DFT results

rutile SnO2 (space group P42/mnm), Fe on Sn's site, charge -1, spin 5/2, about D2h symmetry, nucleus: Fe with 6 O at 2.04 to 2.05 Å, part of the defect and with the most spin | HSE06 hybrid DFT (remark: transition-metal guests' couplings missed their lab check; the orbital term is left out, and may be large) | isotropic component of the ⁵⁷Fe A tensor: -21.1 MHz | ⁵⁷Fe dipolar hyperfine parameter A$_{dip}$ (A∥ = A$_{iso}$ + 2A_dip): -0.04 MHz